compound	symmetry	theory	remark	calculated band-gap energy [eV]
trigonal BiGaSO6	No. 149	HSE06 hybrid DFT	doubtful: two programs disagree under PBEsol	3.86